stannite ZnCu2SiTe4 (I-42m), at p = 3 GPa by DD-RSH-CAM → theoretical smallest direct gap 1.413 eV [observed: ZnCu2SiTe4 (tetragonal, I-42m) at ambient pressure: band gap 1.47 eV]